{"compound": "[Hg(NH3)5]2+ in water", "system": "trigonal bipyramidal, singlet", "method": "ωB97M-V/SMD//B3LYP-D4 with no outer waters", "Hg charge in Knizia's intrinsic atomic orbital scheme [e]": 1.41, "mean charge on an ammine (NH3) ligand from intrinsic atomic orbital analysis [e]": 0.12, "partial charge on the most positive H atom from intrinsic atomic orbital analysis [e]": 0.338}